DFT results

At the r2SCAN+U level, Ag1 Ca1 Co1 F6 in P2_12_12_1 shows a ρ_calc of 4.15 g/cm³ and a decomposition energy ΔEd (compound minus competing phases) of 36 meV per atom.
According to r2SCAN+rVV10, Fr2 K1 Sb1 in P6_3/mmc has a B0 of 12 GPa.
At the r2SCAN meta-GGA level, the Ta3 W1 (103) surface in P4/nmm shows a surface energy per unit area of 2.90 J/m2.
At the r2SCAN meta-GGA level, Ca1 Pd4 Si2 in P4_2/mnm shows a logarithmic moment ω_log of the Eliashberg spectral function at the r2SCAN level of 16.9 meV, a r2SCAN London penetration depth λL in the clean limit of 51 nm, a ξ_clean (r²SCAN) of 2002 nm and a r2SCAN product λ⟨ω²⟩ of EPC constant and mean square phonon frequency of 201 meV².
At the HSE06 hybrid DFT level, CuAu-I-type Ga2SbAs shows a calculated band gap of 0.66 eV. In the lab, GaAs0.5Sb0.5 (alloy, F-43m) shows a band gap of 0.81 eV.
At the r2SCAN meta-GGA level, Ni3 Sc3 Y2 in Cmcm shows a calculated band gap of 0.00 eV.
At the r2SCAN meta-GGA level, Gd3 In5 O12 in P-3m1 shows a ρ_calc of 7.16 g/cm³, a decomposition energy ΔEd (compound minus competing phases) of 122 meV per atom and an atomization energy per atom of 5.34 eV/atom.
At the r2SCAN+rVV10 level, La1 Se2 in P4/nmm (NSP calculation) shows a formation energy per atom of -2.01 eV/atom.